{"formula": "GaSiSb", "sg": "P4_12_12, #92", "xc": "r2SCANh, of the electrons alone, at long wavelengths", "birefringence Δn": 0.065, "index of refraction": 3.509}
{"formula": "CuCdZnAlTe4", "sg": "I-4, #82", "xc": "r2SCAN", "calculated smallest direct band-gap energy E_g,dir [eV]": 1.45}
{"formula": "LiMg4Ru2H13", "sg": "P6_3/mmc, #194", "xc": "r2SCAN+rVV10", "shear modulus μ [GPa]": 47, "E-modulus [GPa]": 115}
{"formula": "Mg6SnO3", "sg": "P-3m1, #164", "xc": "r2SCAN", "total magnetic moment per atom [μB/atom]": 0.0}
{"formula": "(0001) LuCuZnAsP surface", "sg": "P3m1, #156", "xc": "r2SCAN", "remark": "may be polar", "surface energy [J m-2]": 0.7}
{"formula": "Hg3WO4", "sg": "C2/c, #15", "case": "temperature: 600, bands: hse06, carriers: holes, doping: 19", "xc": "phonons at Γ and the response to a field (r2SCAN+U)", "AMSET input static dielectric constant ε_0": 23.0, "polar phonon effective energy ħω_eff [meV]": 27}
{"formula": "KMn4O8", "sg": "Cm, #8", "xc": "r2SCAN", "shear modulus μ [GPa]": 50, "E-modulus [GPa]": 132}
{"formula": "cesium orthovanadate", "sg": "Pnma, #62", "xc": "r2SCAN", "average volume per atom [Å^3/atom]": 23}
{"formula": "ScTi4N5", "sg": "R-3m, #166", "xc": "anisotropic Eliashberg theory in r2SCAN", "anisotropic Migdal–Eliashberg critical temperature T_c (r²SCAN, SOC-corrected where applicable) [K]": 8.6}
{"formula": "VWReS6", "sg": "P63/m", "xc": "r2SCAN+rVV10", "ΔH_f [eV per atom]": -0.9}
{"formula": "PaBO4", "sg": "I4_1/amd, #141", "xc": "r2SCAN", "crystallographic density D_x [g/cm3]": 7.73, "decomposition energy (negative if stable) [meV/atom]": 12, "E_coh per atom [eV per atom]": 7.28}
{"formula": "Ra2ErPaO6", "sg": "C2/m, #12", "xc": "HSE06", "remark": "4f levels left out", "calculated electronic band gap [eV]": 5.4}
{"formula": "Rb8In27Sb19", "sg": "C2, #5", "xc": "r2SCAN+rVV10", "total magnetic moment per atom [μB/atom]": 0.0}
{"formula": "GaGe2AsTe6", "sg": "R3, #146", "case": "temperature: 600, bands: hse06, carriers: holes, doping: 19", "xc": "AMSET without the carriers' screening of phonons (r2SCAN's bands fitted to HSE06's, with spin-orbit coupling)", "AMSET-calculated hole mobility μ_h at 600 K [cm²/Vs]": 40, "hole drift mobility along the second-best axis at T = 600 K from AMSET [cm²/Vs]": 58, "POP share of the total hole scattering rate at 600 K (pure crystal) [%]": 89, "hole POP scattering rate at 600 K (undoped crystal) [per ps]": 81.5, "AMSET-calculated mobility at 600 K for a hole concentration of 10¹⁹ cm⁻³ [cm²/Vs]": 32, "electrical conductivity σ computed with AMSET for 10¹⁹ cm⁻³ hole doping at 600 K [S/cm]": 52}
{"formula": "AlTa2O6", "sg": "P4_2/mnm, #136", "xc": "r2SCAN+rVV10", "bulk modulus [GPa]": 263}
{"formula": "Lu2HfS5", "sg": "C2/m, #12", "xc": "r2SCAN+rVV10", "ΔH_f [eV per atom]": -2.1}
{"formula": "Ca2InPb", "sg": "Fm-3m, #225", "xc": "r2SCAN", "average volume per atom [Å^3/atom]": 29}
{"formula": "GaAl2SI5", "sg": "P-1, #2", "xc": "r2SCAN", "calculated electronic band gap [eV]": 3.4}
{"formula": "YCuSn", "sg": "P6_3mc, #186", "xc": "r2SCAN", "shear modulus μ [GPa]": 58, "E-modulus [GPa]": 141}
{"formula": "Hf2BiS", "sg": "P6_3/mmc, #194", "xc": "r2SCAN", "total magnetic moment per atom [μB/atom]": 0.0}
{"formula": "chalcopyrite CuBS2", "case": "temperature: 300", "xc": "HSE06", "lattice thermal conductivity along the c axis at 300 K (BTE, HSE06) [W/m·K]": 12.06}
{"formula": "(001) ZnGa3Al2As6 surface", "sg": "P-4m2, #115", "xc": "r2SCAN", "work function φ [eV]": 5.2}
{"formula": "(112) ZnAl2GeN4 surface", "sg": "I-4, #82", "xc": "r2SCAN", "remark": "may be polar", "surface energy [J m-2]": 2.8}
{"formula": "W2Tc5Ge2", "sg": "P3m1", "xc": "PBEsol", "average volume per atom [Å^3/atom]": 14}
{"formula": "GaGeNbO6", "sg": "I-4, #82", "xc": "r2SCAN", "shear modulus μ [GPa]": 105, "E-modulus [GPa]": 269}
{"formula": "Cu2SCl", "sg": "R3m, #160", "xc": "r2SCAN, from the optical spectrum", "ω_p,intra [eV]": 3.16}
{"formula": "SmGaSb2", "sg": "C2221", "xc": "r2SCAN", "bulk resistivity at room temperature [μΩ cm]": 38}
{"formula": "LiSrB2", "sg": "I4/mmm", "case": "(103) surface", "xc": "r2SCAN+rVV10", "surface energy [J m-2]": 0.4}
{"formula": "NaPrSnSe3", "sg": "Imm2, #44", "xc": "r2SCAN+rVV10", "shear modulus μ [GPa]": 23, "E-modulus [GPa]": 59}
{"formula": "CaGaAl3ON4", "sg": "R3m, #160", "xc": "r2SCAN", "ΔH_f [eV per atom]": -1.7}
{"formula": "SrZnSb2", "sg": "Pnma, #62", "xc": "r2SCAN+rVV10", "bulk modulus [GPa]": 43}
{"formula": "LuYCo4", "sg": "Immm, #71", "xc": "r2SCAN", "degree of cancellation of the positive thermal expansivity contribution by negative-γ phonon modes at T = 300 K (r2SCAN meta-GGA) [%]": 1, "mean linear thermal expansion coefficient at 300 K within the full quasi-harmonic approximation (r2SCAN) [ppm/°C]": 9.4}